First-principles data

[PBEsol] antipolar Pbca polymorph of HfO2 containing 3.12% scandium in its cation sublattice and 1.56% fluorine in its anion sublattice, fully relaxed Hf31ScO63F supercell, one special quasi-random structure (remark: not checked against measurements): calculated energy band gap (counting any defect levels) = 4.26 eV
[HSE06 on r2SCAN+rVV10 geometries] cation-deficient wurtzite AlN with 2.08% of cation sites vacant to compensate Zr on 6.25% of cation sites, (0001) epitaxial film, -2% biaxial strain, alloy modeled by one Al44Zr3N48 SQS (remark: this method missed its lab check): calculated energy band gap (counting any defect levels) = 3.69 eV
[HSE06 on r2SCAN+rVV10 geometries] polar orthorhombic (Pca21) HfO2, (111) film at -1% biaxial strain, uniform polarization reversal through the tetragonal structure: calculated energy band gap (at the transition state) = 6.44 eV
[HSE06 on r2SCAN+rVV10 geometries] ZrO2:Sc (Pca2₁, 6.25% cation-site substitution, 1.56% of O sites vacant for charge balance), zero pressure, single Zr30Sc2O63 SQS realization, uniform (no nucleation or domain walls) switching through the tetragonal phase: calculated energy band gap (at the transition state) = 5.35 eV
[HSE06 on r2SCAN+rVV10 geometries] GaN (wurtzite), Sc content 33.3% of cation sites, (0001) thin film, +2% epitaxial strain, one Ga32Sc16N48 SQS supercell, lowest unconstrained path found for ferroelectric switching of 48 f.u.: calculated energy band gap (at the transition state) = 3.16 eV
[HSE06 on r2SCAN+rVV10 geometries] GaN (wurtzite), B content 4.17% of cation sites, biaxially strained (+2%) (0001) film, single Ga46B2N48 SQS, coherent polarization reversal through the layered hexagonal phase: calculated energy band gap (at the transition state) = 3.11 eV
[LDA] Ca-Sn co-doped wurtzite GaN with 16.7% Ca and 16.7% Sn on the cation sites, fully relaxed Ga32Ca8Sn8N48 supercell, one special quasi-random structure (remark: the same calculation in HSE06 missed its lab check): calculated energy band gap (counting any defect levels) = 0.57 eV
[HSE06 on r2SCAN+rVV10 geometries] GaN (wurtzite), Gd content 16.7% of cation sites, (0001) epitaxial film, +3% biaxial strain, alloy modeled by one Ga40Gd8N48 SQS (remark: this method missed its lab check; 4f levels left out): calculated energy band gap (counting any defect levels) = 2.65 eV
[PBEsol] antipolar orthorhombic (Pbca) HfO2 with uncompensated vacancies on 1.56% of the O sites, clamped to the polar phase's (111) plane at 0% biaxial strain, in its own lowest orientation, Hf32O63 cell (remark: not checked against measurements): calculated energy band gap (counting any defect levels) = 1.67 eV
[HSE06 on r2SCAN+rVV10 geometries] Ti-doped polar orthorhombic Hf0.5Zr0.5O2 (Pca2₁) with Ti on 6.25% of cation sites, (111) epitaxial film, -2% biaxial strain, alloy modeled by one Hf15Zr15Ti2O64 SQS (remark: not checked against measurements): calculated energy band gap (counting any defect levels) = 4.76 eV
[HSE06 on r2SCAN+rVV10 geometries] tetragonal ZrO2 (P42/nmc) whose O sites are 3.12% vacant, uncompensated, no applied stress or strain, modeled with a Zr32O62 cell (remark: not checked against measurements): calculated energy band gap (counting any defect levels) = 1.90 eV
[HSE06 on r2SCAN+rVV10 geometries] TiO2:Dy (rutile, 2 Dy_Ti + 1 V_O in 16 f.u.), most stable arrangement identified, P1 cell fully relaxed at 0 GPa (remark: not checked against measurements; the rutile cell is partly reconstructed; the rutile cell can't hold a distortion that may lower it; 4f levels left out): calculated energy band gap = 3.72 eV
[r2SCAN+rVV10] antipolar orthorhombic (Pbca) ZrO2 with Mg on 3.12% of the cation sites and compensating vacancies on 1.56% of the O sites, clamped to the polar phase's (001) plane at -3% biaxial strain, in its own lowest orientation, one quasi-random Zr31MgO63 cell (remark: not checked against measurements): calculated energy band gap (counting any defect levels) = 4.12 eV
[r2SCAN+rVV10] Y-doped layered hexagonal GaN (25% of cation sites, layers held flat), fully relaxed Ga36Y12N48 supercell, one special quasi-random structure (remark: the same calculation in HSE06 missed its lab check): calculated energy band gap (counting any defect levels) = 1.50 eV
[HSE06 on r2SCAN+rVV10 geometries] antipolar orthorhombic (Pbca) HfO2 with Gd on 3.12% of the cation sites and F on 1.56% of the anion sites, stress-free, one quasi-random Hf31GdO63F cell (remark: not checked against measurements; 4f levels left out): calculated energy band gap (counting any defect levels) = 6.02 eV
[HSE06 on r2SCAN+rVV10 geometries] Lu-doped layered hexagonal AlN (33.3% of cation sites, layers held flat), in-plane lattice fixed to that of wurtzite (0001) at 0% biaxial strain, one Al32Lu16N48 special quasirandom structure (remark: this method missed its lab check): calculated energy band gap (counting any defect levels) = 2.56 eV